{"formula": "La+Mo co-substituted ZrO₂ with the tetragonal P42/nmc structure (cation-site fractions: 12.5% La, 6.25% Mo)", "case": "zero stress, one Zr₂₆La₄Mo₂O₆₄ special quasirandom structure (SQS)", "xc": "r2SCAN+rVV10", "remark": "not checked against measurements; the tetragonal cell is distorted, and is tetragonal only on average", "B_VRH [GPa]": 77, "shear modulus (Voigt–Reuss–Hill average) [GPa]": 36}
{"formula": "gas-phase proton-transfer reaction In(CH₃O)(CH₃)₂ + CH₃OH → In(CH₃O)₂(CH₃) + CH₄", "xc": "transition-state theory with Eckart tunneling on ωB97M-V//ωB97X-D3(BJ)", "remark": "this method missed its lab check on rates", "log10 of the fraction of collisions leading to reaction at 100 °C (high-pressure limit)": -12.5, "log10 of the fraction of collisions leading to reaction at 200 °C (high-pressure limit)": -11.1, "log10 of the fraction of collisions leading to reaction at 300 °C (high-pressure limit)": -10.1, "log10 of the fraction of collisions leading to reaction at 400 °C (high-pressure limit)": -9.4}